DFT-r2SCAN gives tetragonal K3PdH5 [#127] a one-dimensional r.m.s. amplitude of vibration of potassium atoms at 0 K of 0.070 Å, a one-dimensional r.m.s. amplitude of vibration of palladium atoms at 0 K of 0.048 Å and a one-dimensional r.m.s. amplitude of vibration of hydrogen atoms at 0 K of 0.167 Å.
r2SCAN+U gives rhombohedral La3MoO6 [#148] a one-dimensional r.m.s. amplitude of vibration of lanthanum atoms at 0 K of 0.033 Å, a one-dimensional r.m.s. amplitude of vibration of molybdenum atoms at 0 K of 0.033 Å and a one-dimensional r.m.s. amplitude of vibration of oxygen atoms at 0 K of 0.059 Å.
DFT-r2SCAN gives rhombohedral NaInS2 [#166] a one-dimensional r.m.s. amplitude of vibration of sodium atoms at 0 K of 0.071 Å, a one-dimensional r.m.s. amplitude of vibration of indium atoms at 0 K of 0.039 Å and a one-dimensional r.m.s. amplitude of vibration of sulfur atoms at 0 K of 0.052 Å.
r2SCAN+rVV10 predicts that β-CsBiS2 [P21/c] has a one-dimensional r.m.s. amplitude of vibration of cesium atoms at 0 K of 0.051 Å, a one-dimensional r.m.s. amplitude of vibration of bismuth atoms at 0 K of 0.040 Å and a one-dimensional r.m.s. amplitude of vibration of sulfur atoms at 0 K of 0.065 Å.
r2SCAN+U predicts that CrWO3 [P21/c] has a one-dimensional r.m.s. amplitude of vibration of chromium atoms at 0 K of 0.037 Å, a one-dimensional r.m.s. amplitude of vibration of tungsten atoms at 0 K of 0.027 Å and a one-dimensional r.m.s. amplitude of vibration of oxygen atoms at 0 K of 0.053 Å.
r2SCAN+rVV10 gives monoclinic GeAsTe3 [#11] a one-dimensional r.m.s. amplitude of vibration of germanium atoms at 0 K of 0.051 Å, a one-dimensional r.m.s. amplitude of vibration of arsenic atoms at 0 K of 0.051 Å and a one-dimensional r.m.s. amplitude of vibration of tellurium atoms at 0 K of 0.042 Å.
DFT-r2SCAN gives CuScOS [P4/nmm] a one-dimensional r.m.s. amplitude of vibration of copper atoms at 0 K of 0.057 Å, a one-dimensional r.m.s. amplitude of vibration of scandium atoms at 0 K of 0.045 Å, a one-dimensional r.m.s. amplitude of vibration of oxygen atoms at 0 K of 0.053 Å and a one-dimensional r.m.s. amplitude of vibration of sulfur atoms at 0 K of 0.054 Å.
DFT-r2SCAN predicts that fluorite-type BaF2 has a one-dimensional r.m.s. amplitude of vibration of barium atoms at 0 K of 0.037 Å and a one-dimensional r.m.s. amplitude of vibration of fluorine atoms at 0 K of 0.067 Å.